According to r²SCAN+SOC, a neutral N vacancy defect in InTi3N (Cmmm) (supercell size: 30 atoms) has a density of states N(E) averaged over approximately EF ± 0.4 eV of 0.724 states/eV per atom.

At the PBEsol level, Zn2Au2YSr (C2/m) shows an incompressibility of 65 GPa.